Computed values

According to PBEsol on HSE06 geometries, the N_{O}–Ta_{Hf} center in HfO₂ (hafnium oxide) in Pca2₁ (charge +1, spin 1/2, on the O site with 3 Hf at a mean 2.10 Å, about C1 symmetry, nucleus: Hf with 6 O at 2.03 to 2.24 Å and 1 N at 2.26 Å, 2.26 Å from the atom with the most spin) (remark: the electron may be partly the host's own) has a net spin on the atom (in its Voronoi cell) of -0.005 electrons.
According to r2SCAN on HSE06 geometries, Mg on Si's site next to N on C's site in 4H-SiC in P63mc (4H polytype, charge +1, spin 1, on the hexagonal site of C and the quasi-cubic site of Si, about Cs symmetry, nucleus: Si with 4 C at 1.87 to 1.90 Å, 1.87 Å from the atom with the most spin, mean of 2 alike) has a net spin on the atom (in its Voronoi cell) of 0.006 electrons.